First-principles data

Compound & System & Method & Remark & Density of states within about 0.4 eV of the Fermi level [states/eV per atom] \\
\hline
WC-type niobium nitride & gold atom occupying a niobium lattice site (Au_Nb), 1 in 27 & DFT-PBEsol & doubtful: the average over energy may be far from the value at the Fermi level itself, and can even change the other way & 0.146 \\